Computed values

r²SCAN molecular dynamics run on initially bare amorphous HfO2, then modified (O replaced by 2 Cl: 2.5 per nm²), recoil ejection of HfCl4 from the surface, kick along the outward normal to the group HfCl4 as a whole with ligands that it shared with its neighbours, which has 2 Hf-O and 4 Cl-Hf bonds to the surface and whose Hf lies 2.38 Å below the highest atom, 1.19 nm² cell at 0 K, one trajectory after a recoil of 12.88 eV (remark: may be off, as the trajectory didn't conserve energy well; a learned potential made the glass) finished: kinetic energy of the HfCl4 centre-of-mass motion normal to the surface after 287.03 fs = 0.76 eV